{"compound": "spinel Ti2LiO4", "space_group": "Fd-3m, no. 227", "method": "DFT (PBE)", "density of states within about 0.4 eV of the Fermi level [states/eV per atom]": 0.351}
{"compound": "trigonal P4NI", "space_group": "P3m1, no. 156", "method": "rev-vdW-DF2", "remark": "doubtful", "density of states within about 0.4 eV of the Fermi level [states/eV per atom]": 0.238}